Calculated properties

Q: What does SevenNet-0 (machine-learned potential) give for CoSn (Pm-3m) (on the lattice of CoAl)?
A: The bulk modulus B is 421 GPa.

Task: estimate the WC result for bcc strontium.
Answer: bulk modulus B 15 GPa
Experimentally, Sr (fcc, Fm-3m) has a bulk modulus of 12 GPa.

Task: estimate the PET-OMat-S (machine-learned potential) result for TiRh6Ga (P4/mmm).
Answer: bulk modulus B 211 GPa

Q: What does PBEsol give for Pd3Zn (Cmmm) (lattice fixed to that of Pd3Au)?
A: The bulk modulus B is 130 GPa.

Task: estimate the r2SCAN+rVV10 result for HfReSe3Te (P3m1) (remark: doubtful).
Answer: bulk modulus B 28 GPa

Q: What does PBEsol give for ZrPdSi (Pnma)?
A: The bulk modulus B is 177 GPa.

Task: estimate the SevenNet-0 (machine-learned potential) result for YCu2BiO2Se2 (Cm).
Answer: bulk modulus B 76 GPa

Q: What does PBEsol give for Si24H56BiI9N4 (P-1)?
A: The bulk modulus B is 3 GPa.